Computed values

Within r2SCAN, a neutral v_Ba center (site 1 of 2) in LiBa3Ta2O9 [P-3m1, No. 164] (30-atom simulation cell) is found to have a mean outward relaxation of the nearest neighbours around the defect of 0.035 Å and a maximum host-atom displacement of 0.102 Å.
Within DD-r2SCANH, a neutral v_Ag center in KAgC2 [P4/mmm, No. 123] (32-atom simulation cell) is found to have a computed largest energy gap near the Fermi level of 2.412 eV, a computed HOMO-LUMO gap of 1.484 eV, a net spin magnetic moment per cell of 1 μB and a highest spin moment of any atom of 0.205 μB.
the YTaGe (100) surface [P4/nmm, No. 129] (d_slab = 8.0 Å) was studied in HSEsol+SOC, where its computed energy gap equals 0.00 eV.
A S_P center (site 2 of 4) in Ga5Al3N4P4 [Pm, No. 6] (1 out of 8) was studied in HSE06, where its computed HOMO-LUMO gap equals 0.000 eV.